Computed values

| Crystal | Symmetry | System | experiment | Functional | Remark | Result |
|---|---|---|---|---|---|---|
| Al2SnO4 | Ama2 | - | - | DFT (r2SCAN) | - | bulk modulus K 65 GPa |
| Rb2PO3 | C2/m, no. 12 | - | - | r2SCAN+rVV10 | - | ΔEf -2.3 eV/atom |
| Mg4MnSe5 | I-4, no. 82 | - | - | r2SCAN+rVV10 | - | volume per atom 26 Å^3/atom |
| Co2FeO4 | Imma | - | Co2FeO4 (spinel, Fd-3m): saturation moment per atom = 0.14 μB (0 K) | DFT (r2SCAN) | - | magnetization M 0.3 μB per atom |
| Sr3Ga3TaSi2O14 | P321 | (10-10) surface | - | DFT (r2SCAN) | - | ionisation energy 6.1 eV |
| NdMoO4Br | P-1 | (01-1) surface | - | DFT (r2SCAN) | - | specific surface energy 0.4 J m-2 |
| Sc2TiN3 | I4/mmm | - | - | r2SCAN+rVV10 | - | volume per atom 11 Å^3/atom |
| CuCd2AlS4(11-1) surface | Cm, no. 8 | - | - | DFT (r2SCAN) | - | specific surface energy 0.4 J m-2 |
| K2Pd3S4 | Fddd, no. 70 | - | - | r2SCAN+rVV10 | - | magnetization M 0.0 μB per atom |
| GaAl2Te3 | C2/m, no. 12 | - | - | r2SCAN+rVV10, harmonic | - | lowest Γ-point optical phonon frequency (r2SCAN, negative if imaginary) 43 1/cm; highest zone-centre mode frequency from r²SCAN, neglecting LO–TO splitting 422 1/cm; lowest r2SCAN vibrational frequency among modes that double the unit cell (negative for an imaginary mode) 12 1/cm; frequency of the most unstable phonon mode from r2SCAN (negative, or 0 if all modes are stable) 0 1/cm; upper limit of the r2SCAN phonon spectrum 422 1/cm; r²SCAN mean phonon frequency 168 1/cm |
| Bi3PTe2 | C2/c, no. 15 | - | - | r2SCAN+rVV10 | - | ΔEf 0.0 eV/atom |
| Li3As | P63/mmc, no. 194 | temperature: 300 | - | hybrid DFT (HSE06) | - | lattice thermal conductivity along the c axis at 300 K (BTE, HSE06) 3.30 W/m-K |
| yavapaiite-type BaGe(PO4)2 | - | - | - | G0W0 with spin-orbit coupling | - | calculated band gap 8.0 eV |
| MnPt2Se6 | P-31m, no. 162 | - | - | DFT (r2SCAN) | - | largest local moment 3.25 Bohr magnetons; saturation magnetic polarisation Js 0.00 T; energy advantage of parallel spin alignment over the best alternative arrangement -11 meV per magnetic atom |
| VOF | Pmn21, no. 31 | - | - | r2SCAN+U | - | calculated band gap 0.6 eV |
| AgCuHgGeTe4 | I-4 | - | - | DFT (r2SCAN) | - | r2SCAN BTE mean free path Λ50 at 50% thermal conductivity accumulation at 300 K 114.1 nm; four-phonon contribution to the total scattering rate of heat-carrying phonons at 300 K (BTE, r2SCAN) 22.0 % |
| MgCu2-type YPt2 | - | - | - | DFT (r2SCAN) | - | ΔEf -1.2 eV/atom |
| SrZn5 | Pnma, no. 62 | - | - | DFT (r2SCAN) | - | minimum over directions of the r2SCAN phonon-limited resistivity ρ at 300 K 34.98 micro-ohm cm |
| Cu2MgGeTe3S | Cm, no. 8 | - | - | an independent-particle absorption spectrum (r2SCAN, shifted to HSE06's gap) | - | calculated optical absorption edge minus bandgap 0.18 eV; double refraction for 589 nm light 0.639; refractive index n (λ = 589 nm) 3.29 |
| popovite (Cu5O2(AsO4)2) | - | - | - | r2SCAN+U | - | volume per atom 12 Å^3/atom |
| Mn2TiO6 | P-31m | temperature: 300 | - | Boltzmann equation in PET-OMat, on a structure that the potential relaxed and DFT didn't | without scattering by spins | orientationally averaged κph at T = 300 K from the BTE with MLIP force constants 9.17 W/m-K; highest principal lattice thermal conductivity at 300 K from the Peierls–Boltzmann equation with a machine-learned force field 9.89 W/m-K; lowest directional lattice thermal conductivity at 300 K from the Boltzmann transport equation with a machine-learning interatomic potential 7.72 W/m-K; MLIP-based Boltzmann-transport lattice thermal conductivity anisotropy (highest/lowest direction) at 300 K 1.28; mean lattice contribution to the thermal conductivity at 300 K with all elements monoisotopic (Boltzmann equation, machine-learnt potential) 9.21 W/m-K; BTE-calculated a-axis lattice thermal conductivity κL at T = 300 K using a machine learning potential (MLP) 9.89 W/m-K |
| Li2InAlSe4 | I-4, no. 82 | - | - | r2SCAN+rVV10 | - | calculated band gap 2.7 eV |
| CeV2O5 | Pbam | - | - | DFT (r2SCAN) | - | volume per atom 12 Å^3/atom |
| La2Hf2O7 pyrochlore | - | - | La2Hf2O7 (Fd-3m): band gap = 5.6 eV (film, photoconductivity) | hybrid DFT (HSE06) | - | calculated band gap 6.0 eV |
| Ba5OS4 | I4, no. 79 | - | - | hybrid DFT (HSE06) | - | calculated direct band gap 3.30 eV |
| BaMgScF7 | P21/c, no. 14 | - | - | r2SCAN+U | - | bulk modulus K 57 GPa |
| Nb3P | I-4, no. 82 | - | - | Meep, on r2SCAN | - | wire-grid polarizer extinction ratio at 365 nm 33.9 dB; pass-axis transmittance of the wire grid at 365 nm 66 % |
| Ba7Al13 | P-3m1, no. 164 | - | - | r2SCAN, from the optical spectrum | - | ħω_p (Drude) 2.99 eV |
| ScGa2 | Cmmm | - | - | DFT (r2SCAN) | - | ΔEf -0.6 eV/atom |
| RuZn | P-6m2, no. 187 | - | - | G0W0 from r2SCAN | - | inelastic lifetime τ of 2 eV electrons in the G0W0 approximation 5.3 fs; mean free path for inelastic scattering of 2 eV electrons at the G0W0 level 3.7 nm; mean free path for inelastic scattering of 5 eV electrons at the G0W0 level 1.9 nm; G0W0 hole lifetime at 2 eV 4.0 fs; hot-hole inelastic mean free path λh at 2 eV from one-shot GW 1.7 nm |
| CuAl3Sb2Se2 | P-4m2 | - | - | hybrid DFT (HSE06) | - | ΔEf -0.5 eV/atom |
| OsPt3Si4 | Pm, no. 6 | - | - | DFT (r2SCAN) | - | calculated band gap 0.0 eV |